Computed values

VTe<sub>2</sub>, 2D form
functional: DFT (PBEsol)
workfunction: 4.57 eV

Ta<sub>3</sub>MoSe<sub>8</sub>, 2D form
functional: DFT-LDA
workfunction: 5.00 eV

NbPbPCl, sheet
functional: DFT (PBE)
remark: doubtful
workfunction: 3.94 eV

MoReSe<sub>4</sub>, 2D form
functional: rev-vdW-DF2
workfunction: 4.48 eV